Computed values

compound & space group & case & theory & remark & result \\
\hline
copper cobalt sulfide CuCoS$_{2}$ & R$\bar{3}$m, no. 166 & - & MACE-MPA-0 (machine-learned potential) & - & shear modulus (Hill average) 34.02 GPa; Young's modulus (Hill average) 89.52 GPa; elastic constant C11 101.7 GPa; elastic constant C12 38.08 GPa; elastic constant C13 61.30 GPa; elastic constant C33 306.2 GPa \\
AsBaCaF & - & slab model of the (101) surface, thickness ≈ 8 Å, indices referred to the ordered cell, Pb substituted for the outermost Ca & HSE & - & calculated band gap 1.45 eV \\
SbTeCl & P3m1 & sheet, 1 layer & PBEsol+D3(BJ) & doubtful & electron affinity 4.94 eV \\
Pd6Au5Al & Immm & - & MACE-MPA-0 (machine-learned potential) & - & formation energy -0.27 eV per atom \\
barium zirconium oxide Ba$_{2}$Zr$_{3}$O$_{8}$ & C2/m, no. 12 & neutral Li at an interstitial site (Li$_{i}$), periodic cell with 26 atoms & r²SCAN & doubtful: the moment doesn't fit the electron count, so bands are partly filled on this k-mesh & net spin moment of the cell 0.557 μB; largest spin moment on one atom 0.072 μB \\
magnesium germanide Mg$_{2}$Ge & P31m, no. 157 & Li substituting for Mg (Li$_{Mg}$) (4-fold site), sublattice concentration 1/18 & GGA-PBEsol & - & density of states within about 0.4 eV of the Fermi level 0.251 states/eV per atom \\
Fe2Co3Pt4 & C2/m & (001) surface, 7.5 Å film & LDA & - & work function 4.53 eV \\
titanium tungsten oxide TiWO$_{5}$ & Cm, no. 8 & - & MS0 & - & electron effective mass 0.86 electron masses \\